First-principles data

Calculations on the (111) surface of Ag (Fm-3m) (sites: 1) with RPA, on RPBE's structures yield an adsorption energy of S in the RPA of -0.41 eV.